Simulation summary

We ran r2SCAN+rVV10 on the reaction N-H* + Hf(OtBu)4 → N-Hf(OtBu)3* + tBuOH (Hf(OtBu)4 = tetrakis(tert-butoxo)hafnium) on NH-terminated TiN(111) (a full NH monolayer on the sites of the next N layer) (1.47 nm² cell) and found that its length of the new Hf-N bond in the product is 2.32 Å.